r2SCAN run on SiSn [P-6m2] finished: density of states N(E) averaged over approximately E_F ± 0.2 eV = 0.262 states/eV per atom
WC run on monoclinic Fe₆ZnSi [No. 10] finished: density of states N(E) averaged over approximately E_F ± 0.2 eV = 0.645 states/eV per atom, degree of spin polarisation around E_F = -1.16 %, largest single-site spin moment (m_max) = 2.492 Bohr magnetons
LDA run on monoclinic PdNi₃Si₄ [No. 6], under biaxial strain of +2% in the (001) plane finished: density of states N(E) averaged over approximately E_F ± 0.2 eV = 0.258 states/eV per atom, energy difference ΔE with respect to the unstrained lattice = 8.150 meV/atom, mean in-plane stress σ_∥ (positive = tensile) = 5.332 GPa
PBEsol run on PC2N [P2221] finished: density of states N(E) averaged over approximately E_F ± 0.2 eV = 0.064 states/eV per atom
WC run on monoclinic MnFePd₃Pt₃ [No. 10] finished: density of states N(E) averaged over approximately E_F ± 0.2 eV = 0.772 states/eV per atom, degree of spin polarisation around E_F = -1.10 %, largest single-site spin moment (m_max) = 3.643 Bohr magnetons
PBE+D3(BJ) run on tetragonal ZrSnTe [No. 129] (remark: doubtful) finished: density of states N(E) averaged over approximately E_F ± 0.2 eV = 0.242 states/eV per atom
PBE run on TaNbC2 [R-3m] finished: density of states N(E) averaged over approximately E_F ± 0.2 eV = 0.330 states/eV per atom, mean magnitude of the group velocity on the Fermi surface = 7.618 10⁵ m/s
LDA run on purple plague (AuAl₂) [No. 225] finished: density of states N(E) averaged over approximately E_F ± 0.2 eV = 0.297 states/eV per atom, mean magnitude of the group velocity on the Fermi surface = 11.04 10⁵ m/s